Al₃La₂SiH₂ [Imm2], element: H by r2SCAN -> energy above rivals once emptied of H 5 meV per atom